DFT results

Ba3IrMn2O9 in R-3m | r2SCAN | largest local spin magnetic moment μ_spin 3.380 Bohr magnetons
HfSiC2 in R3m | PET-MAD-S 1.6 (machine-learned potential) (remark: without LO-TO splitting) | ω_max(Γ) 808 1/cm
2H-zinc selenide, +1.5% biaxial strain in (0001), no Poisson relaxation | rSCAN | calculated min. direct gap 1.834 eV; vs experiment: unstrained ZnSe (wurtzite, P63mc): band gap = 2.8 eV (300 K, direct)
InAlN2 in Pna21 | PW91 (remark: doubtful: it includes the strain energy of another functional's geometry) | energy relative to the P-6m2 phase -383.0 meV per atom